Within r2SCAN+rVV10, RbSbTeSe in R3m is found to have a shear modulus μ of 19 GPa and a Young's modulus E of 48 GPa.
ScAl7N8 in Cm was studied in r2SCAN+rVV10, where its shear modulus μ equals 108 GPa and its Young's modulus E equals 275 GPa.
Sr<sub>7</sub>Ge<sub>2</sub>Te<sub>3</sub> in C2/m, #12 was studied in r2SCAN+rVV10, where its shear modulus μ equals 17 GPa and its Young's modulus E equals 43 GPa.
Within r2SCAN, Hf2In2N in P63/mmc is found to have a shear modulus μ of 66 GPa and a Young's modulus E of 167 GPa.
CaLa<sub>2</sub>Ga<sub>6</sub> in P6/mmm, #191 was studied in r2SCAN, where its shear modulus μ equals 51 GPa and its Young's modulus E equals 121 GPa.
MnGaAl<sub>3</sub> in Imma, #74 was studied in r2SCAN, where its shear modulus μ equals 50 GPa and its Young's modulus E equals 126 GPa.
Co<sub>7</sub>GeSi<sub>17</sub> in P2<sub>1</sub>/m, #11 was studied in r2SCAN, where its shear modulus μ equals 67 GPa and its Young's modulus E equals 176 GPa.
Within r2SCAN, WMoO<sub>6</sub> in P2<sub>1</sub>/c, #14 is found to have a shear modulus μ of 47 GPa and a Young's modulus E of 99 GPa.